cesium thallium tin chloride (Cs₃TlSn₂Cl₁₂) (P4̄m2)
functional: HSEsol
remark: doubtful: it includes the strain energy of another functional's geometry
energy of mixing from Tl2SnCl6 and Cs2SnCl6 in the Fm-3m structure: 2.597 meV/atom